{"compound": "bare TiN (100) substrate", "system": "C atom (bonded to 3 H and N; one of 6 alike) of intact adsorbed SiH(NMe2)3, θ = 0.86 nm⁻²", "method": "RPBE ΔSCF on r2SCAN+rVV10 geometries", "remark": "its lab check passed, but had no case like this; the hole is probably overscreened in this small cell", "binding energy E_b of the carbon 1s level with respect to the Fermi energy after calibration to one experimental line [eV]": 286.52}
{"compound": "gaseous tris(dimethylamido)gallium (Ga(NMe2)3)", "system": "C atom (bonded to 3 H and N; one of 6 alike), isolated-molecule calculation", "method": "RPBE ΔSCF on r2SCAN+rVV10 geometries", "remark": "its lab check passed, but lacked some of these elements", "C 1s ionization potential (IP, relative to vacuum, aligned to one experimental line) [eV]": 290.96, "C 1s binding energy shift relative to C bonded to 4 H in gas-phase CH4 [eV]": 0.12}
{"compound": "clean (0001) surface of ruthenium", "system": "C atom (in C4H11OSi; bonded to 3 H and Si, and to Ru of the surface) of reacted SiMe3(OEt) (split into C4H11OSi (on Ru) and CH3 (on Ru)), θ = 0.99 nm⁻²", "method": "PBEsol ΔSCF on r2SCAN+rVV10 geometries", "remark": "its lab check passed, but had no case like this; other products may be lower", "binding energy E_b of the carbon 1s level with respect to the Fermi energy after calibration to one experimental line [eV]": 283.59}
{"compound": "α-cristobalite SiO2 (101) with silanol number α_OH = 4.9 nm⁻² (single silanols)", "system": "C atom (bonded to 3 H and C; 2.3 Å above the adsorbate-free surface's top heavy atom) of intact adsorbed InEt3, θ = 0.61 nm⁻²", "method": "r2SCAN ΔSCF on r2SCAN+rVV10 geometries", "remark": "its lab check passed, but had no case like this", "C 1s XPS peak position on a binding-energy scale zeroed at the adsorbate-free surface's vacuum level and calibrated with one measured line [eV]": 289.97}
{"compound": "clean α-Al2O3(0001) slab", "system": "C atom (bonded to 3 H and Ga; C-Ga 1.98 Å) of intact adsorbed GaMe3, θ = 0.73 nm⁻²", "method": "PBEsol ΔSCF on r2SCAN+rVV10 geometries", "remark": "its lab check passed, but had no case like this; at best metastable, as a reacted form is lower", "C 1s XPS peak position on a binding-energy scale zeroed at the adsorbate-free surface's vacuum level and calibrated with one measured line [eV]": 289.19}
{"compound": "clean (110) surface of molybdenum", "system": "C atom (bonded to O and Ru, and to 3 Mo of the surface) of intact adsorbed RuCpEt(CO)2, θ = 0.89 nm⁻²", "method": "r2SCAN ΔSCF on r2SCAN+rVV10 geometries", "remark": "its lab check passed, but had no case like this", "binding energy E_b of the carbon 1s level with respect to the Fermi energy after calibration to one experimental line [eV]": 284.64}
{"compound": "gaseous trimethyl(methylcyclopentadienyl)platinum (Pt(MeCp)Me3)", "system": "C atom (bonded to 3 H and Pt; one of 3 alike), isolated-molecule calculation", "method": "HSE06 ΔSCF on r2SCAN+rVV10 geometries", "remark": "its lab check passed, but lacked some of these elements", "C 1s ionization potential (IP, relative to vacuum, aligned to one experimental line) [eV]": 289.29, "C 1s binding energy shift relative to C bonded to 4 H in gas-phase CH4 [eV]": -1.55}
{"compound": "gaseous tetrakis(dimethylamido)tin (Sn(NMe2)4)", "system": "C atom (bonded to 3 H and N; one of 8 alike), isolated-molecule calculation", "method": "r2SCAN ΔSCF on r2SCAN+rVV10 geometries", "C 1s ionization potential (IP, relative to vacuum, aligned to one experimental line) [eV]": 290.97, "C 1s binding energy shift relative to C bonded to 4 H in gas-phase CH4 [eV]": 0.13, "initial-state part of BE(C 1s) − BE(1s of C bonded to 4 H in CH4 gas) [eV]": 0.99, "screening term in ΔE_B(C 1s) relative to C bound to 4 H in CH4(g) [eV]": -0.86}